First-principles data

Ge_In-H complex near the a-HfO2/a-In3GaZn2O8 interface (depth in a-In3GaZn2O8 = 3.3 Å, relative to interface 1) was studied in r2SCAN (remark: one site in one model; its depth differs with its charge; not checked against measurements), where its binding energy versus interstitial H 6.3 Å into amorphous In3GaZn2O8, positive if bound, p-type limit with E_F at the a-In3GaZn2O8 VBM equals -0.20 eV, its binding energy of H relative to interstitial H at 6.3 Å into the amorphous In3GaZn2O8, positive for bound, E_F at the a-In3GaZn2O8 midgap equals -0.20 eV and its binding energy (positive if bound) relative to interstitial H 6.3 Å into the amorphous In3GaZn2O8, Fermi level at the CBM of amorphous In3GaZn2O8 equals -0.20 eV.